Simulation summary

We ran a learned potential on amorphous Al0.4Ta0.31Si0.29O1.955 and found that its ρ_mass is 4.121 g/cm^3, its number density (ρ_N) is 68.96 atoms/nm³ and its mean cation co-ordination number is 4.486.
We ran a learned potential on amorphous Si61La23Al16 oxynitride with 30% N and found that its ρ_mass is 3.730 g/cm^3, its number density (ρ_N) is 74.39 atoms/nm³ and its mean cation co-ordination number is 4.756.
We ran r2SCAN+rVV10 on amorphous In0.3Zn0.29Sn0.27Ge0.14O1.56 (remark: a learned potential made the glass) and found that its mass density ρ_m is 6.146 g/cm^3, its Young's modulus E is 102 GPa, its mean number of nearest neighbours around a cation is 5.21, its mean bond length is 2.049 Å and its formation energy E_f is -1.72 eV/atom.
We ran r2SCAN+rVV10 on amorphous Si91P9 oxide (remark: a learned potential made the glass) and found that its mass density ρ_m is 2.259 g/cm^3, its Young's modulus E is 66.2 GPa, its mean number of nearest neighbours around a cation is 4.01, its mean bond length is 1.614 Å and its formation energy E_f is -2.89 eV/atom.
We ran r2SCAN+rVV10 on amorphous Ge30S13Sb28Te29 (remark: a learned potential made the glass) and found that its mass density ρ_m is 5.366 g/cm^3, its Young's modulus E is 30.2 GPa, its average coordination number is 2.95, its mean bond length is 2.681 Å and its formation energy E_f is 0.0167 eV/atom.
When amorphous Ge44Te56 is calculated with r2SCAN+rVV10 (remark: a learned potential made the glass), the mass density ρ_m is 5.463 g/cm^3, the Young's modulus E is 26.4 GPa, the average coordination number is 2.93, the mean bond length is 2.708 Å and the formation energy E_f is 0.0590 eV/atom.
When amorphous As24Ge21Te55 is calculated with r2SCAN+rVV10 (remark: a learned potential made the glass), the mass density ρ_m is 5.323 g/cm^3, the Young's modulus E is 22.8 GPa, the average coordination number is 2.67, the mean bond length is 2.623 Å and the formation energy E_f is 0.0719 eV/atom.
When amorphous Si0.76Mg0.24O1.76 is calculated with r2SCAN+rVV10 (remark: a learned potential made the glass), the mass density ρ_m is 2.381 g/cm^3, the Young's modulus E is 74.3 GPa, the mean number of nearest neighbours around a cation is 4.08, the mean bond length is 1.720 Å and the formation energy E_f is -2.96 eV/atom.
When amorphous Si0.7Al0.24La0.06OxNy (N/(N+O) = 0.16) is calculated with a learned potential, the ρ_mass is 2.800 g/cm^3, the number density (ρ_N) is 74.55 atoms/nm³ and the mean cation co-ordination number is 4.216.
When amorphous Zr0.53La0.47O1.765 is calculated with r2SCAN+rVV10 (remark: a learned potential made the glass), the mass density ρ_m is 5.761 g/cm^3, the Young's modulus E is 97.6 GPa, the mean number of nearest neighbours around a cation is 6.45, the mean bond length is 2.297 Å and the formation energy E_f is -3.72 eV/atom.
We ran r2SCAN+rVV10 on amorphous Si0.58Ca0.42O1.58 (remark: a learned potential made the glass) and found that its mass density ρ_m is 2.737 g/cm^3, its Young's modulus E is 73.8 GPa, its mean number of nearest neighbours around a cation is 4.92, its mean bond length is 2.027 Å and its formation energy E_f is -3.17 eV/atom.
We ran r2SCAN+rVV10 on amorphous Ga9Ge11Se24Te56 (remark: a learned potential made the glass) and found that its mass density ρ_m is 5.200 g/cm^3, its Young's modulus E is 19.3 GPa, its average coordination number is 2.57, its mean bond length is 2.610 Å and its formation energy E_f is -0.0887 eV/atom.